[optB88-vdW on rev-vdW-DF2 geometries] TiO2(101) (anatase, clean surface), ordered monolayer of the phosphonic acid C2H7O3P (R-PO(OH)2 → RPO3H* + H*, R = ethyl, H* on a surface anion), 5.17 molecules per square nanometre, with 2 in the computational cell (remark: this kind of calculation missed its lab check; such changes were mostly too negative; protons moved, so the layer isn't quite the equation's product): coating-induced vacuum level shift without band bending = -1.58 eV
[optB88-vdW on rev-vdW-DF2 geometries] unmodified molybdenum (110), ordered monolayer of the alkyne C6H10 (R-C≡CH → RCC* + ½ H2, R = butyl), 4.09 molecules per square nanometre, with 2 in the computational cell (remark: this kind of calculation missed its lab check; such changes were mostly too negative; noisy by about 0.05 eV): overlayer-induced change in work function ΔW = -0.84 eV
[rev-vdW-DF2] unmodified copper (100), ordered monolayer of the carboxylic acid C12H24O2 (R-COOH → RCOO* + ½ H2, R = undecyl), 3.94 molecules per square nanometre, with 1 in the computational cell (remark: this kind of calculation missed its lab check; such changes were mostly too negative): overlayer-induced change in work function ΔW = -0.86 eV
[rev-vdW-DF2] clean α-Al2O3(0001) surface, ordered monolayer of the alcohol C8H18O (R-OH → RO* + H*, R = octyl, H* on a surface anion), 2.56 molecules per square nanometre, with 1 in the computational cell (remark: this kind of calculation missed its lab check; such changes were mostly too negative): coating-induced vacuum level shift without band bending = 1.05 eV
[rev-vdW-DF2] unmodified iridium (111), ordered monolayer of the thiol C4H10S (R-SH → RS* + ½ H2, R = butyl), 4.49 molecules per square nanometre, with 2 in the computational cell (remark: this kind of calculation missed its lab check; such changes were mostly too negative): overlayer-induced change in work function ΔW = -2.12 eV
[rev-vdW-DF2] bare TiN(100), ordered monolayer of the thiol C8H18S (R-SH → RS* + ½ H2, R = octyl), 3.2 molecules per nm², 2 per cell (remark: this kind of calculation missed its lab check; such changes were mostly too negative): overlayer-induced change in work function ΔW = 0.96 eV
[BEEF-vdW on rev-vdW-DF2 geometries] pristine (111) face of Cu2O, ordered monolayer of the thiol C2H6S (R-SH → RS* + H*, R = ethyl, H* on a surface anion), 3.23 molecules per square nanometre, with 1 in the computational cell (remark: this kind of calculation missed its lab check; such changes were mostly too negative; a non-stoichiometric surface may be more stable; includes a rearrangement of the surface): coating-induced vacuum level shift without band bending = -0.70 eV
[rev-vdW-DF2] unmodified silver (111), ordered monolayer of the phosphonic acid C4H11O3P (R-PO(OH)2 → RPO3H* + ½ H2, R = butyl), 3.97 molecules per square nanometre, with 2 in the computational cell (remark: this kind of calculation missed its lab check; such changes were mostly too negative): overlayer-induced change in work function ΔW = -0.60 eV
[r2SCAN+rVV10 on rev-vdW-DF2 geometries] unmodified tantalum (110), ordered monolayer of the thiol C12H26S (R-SH → RS* + ½ H2, R = dodecyl), 5.21 molecules per square nanometre, with 2 in the computational cell (remark: this kind of calculation missed its lab check; such changes were mostly too negative): overlayer-induced change in work function ΔW = -2.57 eV
[rev-vdW-DF2] unmodified cobalt (0001), ordered monolayer of the phosphonic acid C11H25O3P (R-PO(OH)2 → RPO3H* + ½ H2, R = undecyl), 4.76 molecules per square nanometre, with 1 in the computational cell (remark: this kind of calculation missed its lab check; such changes were mostly too negative): overlayer-induced change in work function ΔW = -1.74 eV
[r2SCAN+rVV10 on rev-vdW-DF2 geometries] unmodified tungsten (110), ordered monolayer of the phosphonic acid C18H39O3P (R-PO(OH)2 → RPO3* + H2, R = octadecyl), 4.04 molecules per square nanometre, with 2 in the computational cell (remark: this kind of calculation missed its lab check; such changes were mostly too negative): overlayer-induced change in work function ΔW = -1.79 eV
[optB88-vdW on rev-vdW-DF2 geometries] unmodified ruthenium (0001), ordered monolayer of the phosphonic acid C4H11O3P (R-PO(OH)2 → RPO3* + H2, R = butyl), 3.97 molecules per square nanometre, with 1 in the computational cell (remark: this kind of calculation missed its lab check; such changes were mostly too negative; noisy by about 0.05 eV): overlayer-induced change in work function ΔW = -1.14 eV
[r2SCAN+rVV10 on rev-vdW-DF2 geometries] β-Si3N4(0001) with surface densities of 6.0 nm⁻² for OH and 6.0 nm⁻² for NH, ordered monolayer of the aminosilane C16H21NSi (O-H* + R-SiMe2(NMe2) → O-SiMe2R* + HNMe2, R = biphenyl-4-yl), 2 molecules per square nanometre, with 1 in the computational cell (remark: this kind of calculation missed its lab check; such changes were mostly too negative): coating-induced vacuum level shift without band bending = -1.21 eV
[BEEF-vdW on rev-vdW-DF2 geometries] hydroxylated (0001) surface of α-quartz SiO2 (geminal silanols, 9.7 OH/nm²), ordered monolayer of the aminosilane C15H35NOSi (O-H* + R-SiMe2(NMe2) → O-SiMe2R* + HNMe2, R = 11-hydroxyundecyl), 2.44 molecules per square nanometre, with 2 in the computational cell (remark: this kind of calculation missed its lab check; such changes were mostly too negative): coating-induced vacuum level shift without band bending = -1.25 eV
[r2SCAN+rVV10 on rev-vdW-DF2 geometries] bare m-WO3(001) surface, ordered monolayer of the alcohol C18H38O (R-OH → RO* + H*, R = octadecyl, H* on a surface anion), 1.84 molecules per square nanometre, with 1 in the computational cell (remark: this kind of calculation missed its lab check; such changes were mostly too negative; protons moved, so the layer isn't quite the equation's product): coating-induced vacuum level shift without band bending = -1.19 eV
[r2SCAN+rVV10 on rev-vdW-DF2 geometries] bare rutile SnO2(110), ordered monolayer of the phosphonic acid C18H39O3P (R-PO(OH)2 → RPO3H* + H*, R = octadecyl, H* on a surface anion), 2.33 molecules per nm², 1 per cell (remark: this kind of calculation missed its lab check; sensitive to the slab's thickness; such changes were mostly too negative; protons moved, so the layer isn't quite the equation's product): coating-induced vacuum level shift without band bending = -1.24 eV